First-principles data

- Mo(CH3C(CH2)(CH3)N)* → Mo* + CH3C(CH2)(CH3)N* on the Si-terminated Mo3Si(110) surface: RPBE//rev-vdW-DF2 (remark: this method puts whole depositions too far uphill) reaction energy at infinite separation of the adsorbed species 0.05 eV
- bare Cu(111), reaction Ta(NMe2)5 → Ta(NMe2)4* + NMe2* (Ta(NMe2)5 = pentakis(dimethylamido)tantalum), 0.88 nm² cell: rev-vdW-DF2//r2SCAN+rVV10 (remark: not checked against measurements) adsorbed-product state energy with respect to the isolated reactants -0.34 eV
- amorphous Ta2O5 surface with an OH density of 4.7 nm⁻², reaction O-H* + HfCl4 → O-HfCl3* + HCl at a full inhibitor layer of butanethiol (bound by BuSH + OH* → C4H9S* + H2O; 3.1 per nm²), 1.27 nm² of surface per supercell: optB88-vdW//r2SCAN+rVV10 (remark: not checked against measurements; one patch of a glass that a learned potential made; the slab has a lower form) overall reaction energy, separated reactants to separated products -0.70 eV
- reaction cyclo[C(CH2CH3)(SiH3)CHCHCHCH]* → cyclo[C(CH2CH3)(SiH2)CHCHCHCH]* + H* on Ni/Si-terminated NiSi(010) (axes b < a < c): optB88-vdW//rev-vdW-DF2 (remark: not checked against measurements) reaction energy at infinite separation of the adsorbed species -0.51 eV
- *Al(CH3CH(CH2)CH3)3 + *RhCl3 → *Al(CH3CH(CH2)CH3)3Cl + *RhCl2 step over the Al–Rh-terminated RhAl (110) facet: r2SCAN+rVV10//rev-vdW-DF2 (remark: this method puts whole depositions too far uphill) reaction energy at infinite separation of the adsorbed species -0.45 eV
- SiCl* → Cl* + Si* step on silicon-terminated NiSi2(111): r2SCAN+rVV10//rev-vdW-DF2 (remark: not checked against measurements) reaction energy at infinite separation of the adsorbed species -0.58 eV
- surface reaction SiH2OC(CH3)(CHC(CH3)(O))_ads → acac_ads + SiH2_ads on Mo(110), acac: acetylacetonate: optB88-vdW//rev-vdW-DF2 (remark: not checked against measurements) reaction energy at infinite separation of the adsorbed species -0.63 eV
- otherwise hydrogen-terminated Si(001) 2x1 surface, reaction I* + H* → HI(g) (recombinative desorption) at the two atoms of one dimer (Ge-I and Ge-H), slab model with a 2.36 nm² lateral cell: HSE06-D3(BJ)//r2SCAN+rVV10 (remark: not checked against measurements; a structure isn't fully relaxed) pre-desorption reaction energy (to adsorbed products) 2.45 eV, desorption energy of the gas-phase product 0.16 eV
- CNH2(ads) → CNH(ads) + H(ads) on Si-terminated tetragonal WSi2(112): r2SCAN+rVV10//rev-vdW-DF2 (remark: not checked against measurements; the surface itself rearranges) reaction energy at infinite separation of the adsorbed species -0.36 eV
- CHCHCHCCHCHO* dissociation to CHCHCHCCHCO* + H* at the (111) surface of iridium: r2SCAN+rVV10//rev-vdW-DF2 (remark: not checked against measurements) reaction energy at infinite separation of the adsorbed species -0.62 eV
- elementary reaction Ta(NH)Br5* + H* → Ta(NH)Br4* + HBr* on ε-TaN(10-11) with N termination: r2SCAN+rVV10//rev-vdW-DF2 (remark: this method puts whole depositions too far uphill) reaction energy at infinite separation of the adsorbed species -0.13 eV
- step in which adsorbed AlH(CH3)2F and adsorbed TaF4 react to give adsorbed Al(CH3)2F and adsorbed TaHF4 on Al-terminated Al3Ta(110): RPBE//rev-vdW-DF2 (remark: this method puts whole depositions too far uphill) reaction energy at infinite separation of the adsorbed species 0.20 eV
- reaction of surface-bound Mo(NH2)F5 with one hydrogen adatom that leaves Mo(NH2)F4 and HF adsorbed on the Mo/N-terminated (001) face of beta-phase Mo2N: RPBE//rev-vdW-DF2 (remark: this method puts whole depositions too far uphill) reaction energy at infinite separation of the adsorbed species -0.77 eV
- ligand dissociation step Ru(hfac)(CO)(a) → Ru(CO)(a) + hfac(a) at the (0001) face of Ru, hfac: hexafluoroacetylacetonate: r2SCAN+rVV10//rev-vdW-DF2 (remark: this method puts whole depositions too far uphill) reaction energy at infinite separation of the adsorbed species 0.07 eV
- otherwise clean Si(001)-(2×1) with one Ga substituent in the nearest equivalent top site unbonded to the site, reaction Cl* + H* → HCl(g) (recombinative desorption) at the two atoms of one dimer (Si-Cl and Si-H), slab model with a 2.36 nm² lateral cell: HSE06-D3(BJ)//r2SCAN+rVV10 (remark: not checked against measurements) ΔE_rxn (separated products) 2.88 eV
- clean (110) facet of W, reaction MoO2Cl2 → MoO2Cl* + Cl* at a full inhibitor layer of dichlorodimethylsilane (bound by SiMe2Cl2 → SiC2H6* + 2 Cl*; 2.0 per nm²), less one molecule per cell,, 1.48 nm² of surface per supercell: optB88-vdW//r2SCAN+rVV10 (remark: not checked against measurements) adsorbed-product state energy with respect to the isolated reactants -4.17 eV
- the reaction SiBr2N(CH3)2* → SiBrN(CH3)2* + Br* on Si-terminated tetragonal MoSi2(112): optB88-vdW//rev-vdW-DF2 (remark: not checked against measurements) reaction energy at infinite separation of the adsorbed species -0.18 eV
- CH3F* dissociation to CH3* + F* at the (211) surface of rhodium: optB88-vdW//rev-vdW-DF2 (remark: not checked against measurements) reaction energy at infinite separation of the adsorbed species -1.09 eV
- the reaction CH3OH* → CH2OH* + H* on Al-terminated Al3Ti(110): r2SCAN+rVV10//rev-vdW-DF2 (remark: not checked against measurements) reaction energy at infinite separation of the adsorbed species 0.36 eV
- the reaction Ti(CH3)2(Cp)* → Ti(CH3)(Cp)* + CH3* on Si-terminated C49-TiSi2(021) (axes a < c < b): optB88-vdW//rev-vdW-DF2 (remark: this method puts whole depositions too far uphill) reaction energy at infinite separation of the adsorbed species -1.20 eV
- clean InN(10-10), reaction Ge (adatom) + In (top layer) → Ge (top layer) + In (adatom) (an adatom's exchange into the top layer), 1.61 nm² cell: rev-vdW-DF2//r2SCAN+rVV10 (remark: not checked against measurements) ΔE_rxn -1.11 eV
- amorphous Si3N4 with 4.3 NH2 and 4.3 NH per nm², reaction N-H* + MoCl5 → N-MoCl4* + HCl at a full inhibitor layer of benzoic acid (bound by PhCOOH + NH2* → C7H5O2* + NH3; 4.3 per nm²), 1.16 nm² cell: HSE06-D3(BJ)//r2SCAN+rVV10 (remark: not checked against measurements; its edge-sharing tetrahedra may be unusually reactive; one patch of a glass that a learned potential made; the slab has a lower form) overall reaction energy, separated reactants to separated products 1.58 eV
- Cu2O(100) with 5.6 bridging OH per nm² (a model of copper's native oxide), reaction [C2H5O]* + HfCl4 → Cl* + [C2H5O]HfCl3 at a full inhibitor layer of ethanol (bound by EtOH + OH* → C2H5O* + H2O; 5.6 per nm²), 1.43 nm² cell: r2SCAN+rVV10 (remark: not checked against measurements; other bonds change too) adsorbed-product state energy with respect to the isolated reactants -1.11 eV
- the reaction CCHC(CHC)CHC* → CCHCCHC* + CHC* on Ni(111): rev-vdW-DF2 (remark: not checked against measurements) reaction energy at infinite separation of the adsorbed species 0.28 eV